First-principles data

Within DD-r2SCAN, interstitial F in monoclinic HfO2 (P21/c) (net spin 1 μB at charge 0 and 0 μB at charge -1, in a metastable form at charge -1) (remark: such values missed their lab check) is found to have a ΔE_rel at q = 0, initial geometry q = -1 of 1.61 eV, an electron–phonon coupling strength (Huang–Rhys factor) in charge state 0, from the geometry of charge state -1 of 54, an effective vibrational energy ħΩ of the charge 0 state along the 0/-1 configuration coordinate of 26 meV, a ΔE_rel at q = -1, initial geometry q = 0 of 1.92 eV, an electron–phonon coupling strength (Huang–Rhys factor) in charge state -1, from the geometry of charge state 0 of 60 and an effective vibrational energy ħΩ of the charge -1 state along the 0/-1 configuration coordinate of 29 meV.